Crystal; Case; Functional; Remark; O 1s chemical shift in binding energy, referenced to the average of all O sites in the defect-free film [eV]
a-InGaZnO4 (low density, 4.75 g/cc); "O atom (neighbours Zn at 1.92 Å (which has 4 O), In at 2.00 Å (4 O), In at 2.08 Å (5 O); 2.39 Å from the defect) at an O vacancy (charge +2; the missing O was bonded to 3 In; nearest metals In at 2.4 Å, In at 2.6 Å, In at 2.9 Å, Zn at 3.1 Å and In at 4.0 Å)"; LAK ΔSCF on r²SCAN geometries; "not checked against measurements; a learned potential made the glass; without the cell's charged background, about 0.2 eV higher per unit of positive charge"; 0.44